First-principles data

| compound | symmetry | case | method | remark | result |
|---|---|---|---|---|---|
| rock salt ZnO with Ti on 2.08% of the cation sites and compensating vacancies on 2.08% of the cation sites | - | stress-free, one quasi-random Zn46TiO48 cell | r²SCAN+rVV10 | this method missed its lab check | energy above the wurtzite phase 113.9 meV per formula unit |
| pair of neutral Ca and Ni atoms in vacuum | - | μ < 0 if Ni is δ−, lowest-energy electronic solution found | scalar-relativistic r²SCAN | - | dipole moment function μ(R) at R = 1.1 Å -4.51 D; dipole moment function μ(R) at R = 1.2 Å -4.65 D; dipole moment function μ(R) at R = 1.3 Å -4.62 D; dipole moment function μ(R) at R = 1.4 Å -4.52 D; dipole moment function μ(R) at R = 1.5 Å -4.44 D; dipole moment function μ(R) at R = 1.6 Å -4.39 D |
| hexagonal wurtzite ZnO containing magnesium on 50% of cation sites, arranged as whole columns along [0001] | - | σ = 0, Zn24Mg24O48 supercell | r²SCAN+rVV10 | not checked against measurements | κ⊥ (static, perpendicular to c, fixed strain) 6.68; static dielectric constant parallel to c at constant strain, ε∥^S 7.67 |
| pair of neutral Ca and Zn atoms in vacuum | - | lowest-lying state found, unrestricted orbitals | scalar-relativistic LDA | unlike r2SCAN's | number of spin-up minus spin-down electrons with the atoms 0.3 Å apart 0.00; number of spin-up minus spin-down electrons with the atoms 2.4 Å apart 0.00 |
| reaction Ir(MeCp)(chd)(g) + 9/4 (CH3)3CNH2(g) → Ir(s) + 75/8 C2H4(g) + 9/4 HCN(g) | - | chd: 1,3-cyclohexadiene | CCSD(T) with measured sublimation enthalpies | - | enthalpy change of the reaction at 298 K 8.85 eV |
| PdAl | P213 | missing Pd atom | RPBE + defect scattering theory | not checked against measurements | specific residual resistivity (dilute limit) 11.4 μΩ cm per at.% |
| amorphous Al2O3 with 7.2 OH per nm² | - | reaction O-H* + SiH2Cl2 → O-SiH2Cl* + HCl, 1.11 nm² cell, gas at 10 Pa | transition-state theory on ωB97M-V//r²SCAN+rVV10 | r2SCAN+rVV10 missed its lab check on sticking probabilities; includes a surface proton's move; one patch of a glass that a learned potential made; other bonds change too; the saddle covers only part of the step; the slab has a lower form | log10 of the net rate per site in s⁻¹ at 150 °C, for this reaction in the absence of competing ones 4.4; log10 of the net rate per site in s⁻¹ at 250 °C, for this reaction in the absence of competing ones 4.4; log10 of the net rate per site in s⁻¹ at 350 °C, for this reaction in the absence of competing ones 4.3; log10 of the net rate per site in s⁻¹ at 450 °C, for this reaction in the absence of competing ones 4.3 |
| cleavage of the Ge–Si bond by aqueous HF2⁻ in the Ge(SiH3)2F-SiH3 cluster model of SiGe | - | explicit solvation by 3 extra waters, 1 molar etchant, direct channel, not via an adduct | ωB97M-V/SMD//B3LYP-D4 | this method missed its lab check; ωB97M-V's barriers for Ge and SiGe are far above those from measured etch rates | Δ‡G at 25 °C (greatest increase from the reactants or any preceding local minimum) 143.3 kJ/mol; common logarithm of the transition-state theory (TST) rate per bond per second in 1 molar etchant at 25 °C -12.3; log10 of the bimolecular Eyring rate constant per bond (L mol⁻¹ s⁻¹, 25 °C, dilute limit) -12.3 |
| low-density a-InGaZnO4 (ρ = 4.75 g/cm³) | - | O atom (bonded to 2 Ga and 1 Zn; 3.24 Å from the defect) at interstitial H (charge +1; as a hydroxyl; nearest metals Ga at 2.4 Å, In at 2.6 Å, Zn at 2.8 Å, Ga at 3.2 Å and Zn at 3.3 Å) | LAK on r²SCAN geometries | such values missed their lab check; a learned potential made the glass | oxygen-17 quadrupolar coupling C_Q 4.47 MHz |
| ordered Hf0.5Zr0.5O2 | Pc | C substituting for O, polar orthorhombic phase, Hf and Zr in alternate (001) planes, charge +1, spin 1/2, on the O site with 2 Hf and 2 Zr at a mean 2.19 Å, about C1 symmetry, nucleus: Zr with 7 O at 2.04 to 2.27 Å, 4.52 Å from the atom with the most spin | DD-PBE0 on HSE06 geometries | this charge is never the stable one; the isotropic part is numerically unsure by about 3 MHz; the isotropic part lacks core polarization | ⁹¹Zr Fermi contact term A_iso -7.70 MHz |
| amorphous In-Zn-O with In:Zn = 1:5 | - | metal with a share of the trapped electrons at an O vacancy (charge 0) | DFT (r2SCAN) | such values missed their lab check, which had only other elements; a learned potential made the glass; some sites may ionize in a larger cell | site-averaged magnitude of C_Q for ¹¹⁵In (5 sites with In in that position) 172 MHz; min. absolute ¹¹⁵In QCC (C_Q, 5 In sites) 84 MHz; largest ¹¹⁵In NMR quadrupolar coupling magnitude C_Q among 5 sites where the atom in question is indium 295 MHz; 1σ spread in the magnitude of C_Q(¹¹⁵In) across 5 In sites 83 MHz |
| isolated Mo adatom on Mo(110) with 0.25 ML of W substituted into the surface layer | - | - | DFT (PBEsol) | not checked against measurements; the added element's arrangement is assumed | hopping barrier along the easiest diffusion direction 0.670 eV |
| gaseous HONO | - | name: nitrous acid | ωB97X-D3(BJ) | - | harm. freq. (mode 1/6, ascending) 689 cm⁻¹; harm. freq. (mode 2/6, ascending) 708 cm⁻¹; harm. freq. (mode 3/6, ascending) 966 cm⁻¹; harm. freq. (mode 4/6, ascending) 1370 cm⁻¹; harm. freq. (mode 5/6, ascending) 1761 cm⁻¹; harm. freq. (mode 6/6, ascending) 3640 cm⁻¹ |
| an O vacancy with added H and F near the interface of amorphous Al2O3 on bixbyite In2O3(001) | - | 0.0 Å into the bixbyite In2O3 from interface 1 | DFT (r2SCAN) | one site in one model; this method missed its lab check | oxygen-hydrogen bond length, charge state +2 0.968 Å; harmonic O–H stretching wavenumber in charge state +2 3676 cm⁻¹; anharmonic O–H stretching frequency, charge state +2 3482 cm⁻¹; O-D stretch frequency in the harmonic approximation, charge state +2 2676 cm⁻¹; anharmonic O-D stretch wavenumber at charge state +2 2573 cm⁻¹ |
| bare Ru(0001) | - | ordered monolayer of the alcohol C8H18O (R-OH → RO* + ½ H2, R = octyl), 4.54 molecules per nm², 2 per cell | rev-vdW-DF2 | this kind of calculation missed its lab check; such tilts were far too large | average inclination of the tails to the substrate normal 39 deg |
| amorphous HfO2 with 6.7×10¹⁴ F atoms/cm² | - | reaction HfBr* + F* + SiBr4(g) → HfBr2* + SiFBr3(g) at a top Hf atom (originally bonded to 5 F and 1 O), lateral cell area of 1.19 nm² | HSE06-D3(BJ)//r²SCAN+rVV10 | not checked against measurements; a state may be metastable; one patch of a glass that a learned potential made; the surface is metastable, as it has a lower form | reaction energy of the ligand's uptake -0.29 eV |